Simulation summary

| Compound | Case | Theory | Remark | V_rel [Å3] | Strain derivative of the formation energy under tensile biaxial strain in the (111) plane [meV/%] | Slope of defect formation energy vs. axial tensile strain, uniaxial stress in the [100] direction [meV/%] |
|---|---|---|---|---|---|---|
| fcc cobalt | Sb_Co center | DFT (PBEsol) | the same calculation in RPBE missed its lab check | 7.6 | -165 | -31 |